Computed values

Compound; Symmetry; Method; Result
CsAgPO4; Cmme, orthorhombic; HSE06 hybrid DFT; volume 18.0 Å^3/atom
RbKCN2; P-3m1, trigonal; HSE06 hybrid DFT; calculated bandgap 3.49 eV
Yb3TlN; Pm-3m, cubic; r2SCAN meta-GGA; volume 22.0 Å^3/atom
K2CuAuBr6; P2_1/c, monoclinic; r2SCAN meta-GGA; calculated bandgap 0.38 eV